Calculated properties

Task: estimate the DD-PBE0 on HSE06 geometries result for Mg on Zn's site next to a vacancy of Zn in wurtzite ZnO (P63mc) (charge 0, spin 1, about C1 symmetry, nucleus: Zn with 4 O at 1.93 to 2.01 Å, 3.97 Å from the atom with the most spin) (remark: the isotropic part lacks core polarization).
Answer: isotropic ⁶⁷Zn hyperfine coupling a -9.12 MHz and axial ⁶⁷Zn hyperfine coupling b (A∥ = a + 2b) 1.13 MHz

Q: What does HSE06 hybrid DFT give for Zn on In's site in InGaZnO4 (P2/m) (Ga and Zn ordered in rows, charge 0, spin 1/2, on the In site with 6 O at a mean 2.19 Å, about C2h symmetry, nucleus: Zn with 4 O at 1.97 to 2.00 Å, 2.0 Å from the atom with the most spin, mean of 4 alike) (remark: the isotropic part lacks core polarization)?
A: The isotropic ⁶⁷Zn hyperfine coupling a is -9.59 MHz and the axial ⁶⁷Zn hyperfine coupling b (A∥ = a + 2b) is 1.29 MHz.